Calculated properties

antifluorite K2PtCl6 (space group Fm-3m), K vacancy by r2SCAN+rVV10 with HSE06 band edges (remark: further charges may be stable) -> unpaired electron number in the q = 0 state 1, unpaired electron number in the q = -1 state 0.00
rhombohedral Li4Ta3NbO12 (space group R3, #146), Ta antisite on the Nb site by r2SCAN with HSE06 band edges (remark: Its formation energy is below zero at every Fermi level, so either the crystal takes up this defect in bulk, or a competing phase that would limit it isn't listed) -> unpaired electron number in the q = +3 state 1, unpaired electron number in the q = +2 state 0.00, unpaired electron number in the q = +1 state 1, unpaired electron number in the q = 0 state 0.00
2H-WSe2 (space group P6_3/mmc, #194), Cr-on-W substitution by r2SCAN+rVV10 with HSE06 band edges -> unpaired electron number in the q = 0 state 0.00, unpaired electron number in the q = -1 state 1
CdZnS2 (space group Pna21), F on S's site, site 4a at 0.07 0.61 0.64 by r2SCAN with HSE06 band edges -> unpaired electron number in the q = +1 state 0.00, unpaired electron number in the q = 0 state 1, unpaired electron number in the q = -1 state 0.00
orthorhombic GeS (space group Pnma, #62), Ge vacancy by r2SCAN+rVV10 with HSE06 band edges -> unpaired electron number in the q = 0 state 0.00, unpaired electron number in the q = -1 state 1, unpaired electron number in the q = -2 state 0.00
anatase TiO2 (space group I41/amd), interstitial Ar by r2SCAN with HSE06 band edges -> unpaired electron number in the q = +2 state 0.00, unpaired electron number in the q = +1 state 1, unpaired electron number in the q = 0 state 0.00
monoclinic Cs2RbGe2Br7 (space group C2/m, #12), Br self-interstitial by r2SCAN+rVV10 with HSE06 band edges (remark: further charges may be stable) -> unpaired electron number in the q = 0 state 1, unpaired electron number in the q = -1 state 0.00
monoclinic CsKZrS3 (space group C2/c, #15), Ba-on-Cs substitution by r2SCAN+rVV10 with HSE06 band edges (remark: further charges may be stable) -> unpaired electron number in the q = +1 state 0.00, unpaired electron number in the q = 0 state 1
wakefieldite (YVO4), O self-interstitial by r2SCAN with HSE06 band edges -> unpaired electron number in the q = +2 state 0.00, unpaired electron number in the q = +1 state 1, unpaired electron number in the q = 0 state 0.00, unpaired electron number in the q = -2 state 0.00
rhombohedral Sr3MgPtO6 (space group R-3c, #167), Sr vacancy by r2SCAN with HSE06 band edges (remark: further charges may be stable) -> unpaired electron number in the q = -1 state 1, unpaired electron number in the q = -2 state 0.00
wadeite (K2ZrSi3O9), vanadium-on-Zr substitution by r2SCAN with HSE06 band edges -> unpaired electron number in the q = +1 state 0.00, unpaired electron number in the q = 0 state 1, unpaired electron number in the q = -1 state 2, unpaired electron number in the q = -2 state 3
monoclinic C11H13ClN2O2 (space group P2_1, #4), F-on-O substitution, 2a site at (0.41, 0.21, 0.93) by r2SCAN+rVV10 with HSE06 band edges -> unpaired electron number in the q = +1 state 0.00, unpaired electron number in the q = 0 state 1, unpaired electron number in the q = -1 state 0.00
Cu2GaAlSe4 (space group I-42m), Al vacancy by r2SCAN with HSE06 band edges (remark: further charges may be stable) -> unpaired electron number in the q = -1 state 0.00, unpaired electron number in the q = -2 state 1
M-type LuTaO4, W-on-Ta substitution by r2SCAN with HSE06 band edges -> unpaired electron number in the q = +1 state 0.00, unpaired electron number in the q = 0 state 1, unpaired electron number in the q = -1 state 2
akimotoite (MgSiO3), Al-on-Mg substitution by r2SCAN with HSE06 band edges (remark: further charges may be stable) -> unpaired electron number in the q = +1 state 0.00, unpaired electron number in the q = 0 state 1
AgBiSCl2 (space group Cmcm), Bi on Ag's site by r2SCAN with HSE06 band edges (remark: further charges may be stable) -> unpaired electron number in the q = +2 state 0.00, unpaired electron number in the q = +1 state 1
AgCdAlTe3 (space group Cm), Fe on Al's site by r2SCAN+rVV10 with HSE06 band edges -> unpaired electron number in the q = 0 state 5, unpaired electron number in the q = -1 state 4
cubic LiSr2(CN2)Br3 (space group Fd-3m, #227), Mg-on-Li substitution by r2SCAN with HSE06 band edges (remark: further charges may be stable) -> unpaired electron number in the q = +1 state 0.00, unpaired electron number in the q = 0 state 1
orthorhombic SrNH (space group Pnma, #62), Sr vacancy by r2SCAN with HSE06 band edges -> unpaired electron number in the q = +2 state 0.00, unpaired electron number in the q = +1 state 1, unpaired electron number in the q = 0 state 0.00, unpaired electron number in the q = -2 state 0.00
Li5TaO5 (space group C2/m), interstitial Li by r2SCAN with HSE06 band edges (remark: further charges may be stable) -> unpaired electron number in the q = +1 state 0.00, unpaired electron number in the q = 0 state 1
Y4Ga2O9 (space group P21/c), interstitial O by r2SCAN with HSE06 band edges -> unpaired electron number in the q = +1 state 1, unpaired electron number in the q = 0 state 0.00, unpaired electron number in the q = -2 state 0.00
ZnSb2O6 (space group P42/mnm), W on Sb's site by r2SCAN with HSE06 band edges (remark: further charges may be stable) -> unpaired electron number in the q = +1 state 0.00, unpaired electron number in the q = 0 state 1
CuAu-ordered Ga2AsP (space group P-4m2), interstitial As by r2SCAN with HSE06 band edges -> unpaired electron number in the q = +1 state 0.00, unpaired electron number in the q = 0 state 1, unpaired electron number in the q = -1 state 0.00
cubic AlSb (space group F-43m, #216), Ti-on-Al substitution by r2SCAN+rVV10 with HSE06 band edges -> unpaired electron number in the q = +1 state 0.00, unpaired electron number in the q = 0 state 1, unpaired electron number in the q = -1 state 2
monoclinic Si2Se3S (space group Cm, #8), N-on-Se substitution, 2a site at (0.37, 0, 0.09) by r2SCAN+rVV10 with HSE06 band edges (remark: further charges may be stable) -> unpaired electron number in the q = 0 state 1, unpaired electron number in the q = -1 state 0.00
monoclinic BaO2 (space group C2/c, #15), S-on-O substitution by r2SCAN with HSE06 band edges (remark: further charges may be stable) -> unpaired electron number in the q = +1 state 1, unpaired electron number in the q = 0 state 0.00
orthorhombic Ca4MgSi2N6 (space group Fddd, #70), Mg vacancy by r2SCAN with HSE06 band edges -> unpaired electron number in the q = -1 state 1, unpaired electron number in the q = -2 state 0.00
tetragonal Sr3Te2S (space group I4/mmm, #139), Te vacancy by r2SCAN+rVV10 with HSE06 band edges (remark: further charges may be stable) -> unpaired electron number in the q = +2 state 0.00, unpaired electron number in the q = +1 state 1, unpaired electron number in the q = 0 state 0.00
orthorhombic CaB4S7 (space group Pmn2_1, #31), Ca vacancy by r2SCAN with HSE06 band edges -> unpaired electron number in the q = +2 state 0.00, unpaired electron number in the q = -1 state 1, unpaired electron number in the q = -2 state 0.00
monoclinic TaVO5 (space group P2_1/c, #14), O self-interstitial by r2SCAN with HSE06 band edges -> unpaired electron number in the q = +2 state 0.00, unpaired electron number in the q = +1 state 1, unpaired electron number in the q = 0 state 0.00, unpaired electron number in the q = -2 state 0.00
ZrOS (space group P213), Al on Zr's site by r2SCAN with HSE06 band edges (remark: further charges may be stable) -> unpaired electron number in the q = 0 state 1, unpaired electron number in the q = -1 state 0.00
monoclinic InNbO4 (space group C2/m, #12), Ni-on-Nb substitution by r2SCAN with HSE06 band edges -> unpaired electron number in the q = -3 state 2